Simulation summary

crystal  space group  experiment  theory  calculated least direct gap [eV]
FeS  I-4m2, tetragonal  FeS (P-62c): band gap = 0.1 eV (p-type)  r2SCAN  0.43